First-principles data

crystal & symmetry & method & density [g/cm³] & energy above competing phases [meV/atom] & cohesive energy [eV/atom] & states at Fermi level [per eV per atom] \\
\hline
tetragonal Cu2ZrScGeSi & No. 107 & r²SCAN & 6.30 & 84 & 4.97 & 0.59 \\
tetragonal Nb3N2 & No. 139 & r²SCAN & 8.31 & 119 & 6.82 & 0.45 \\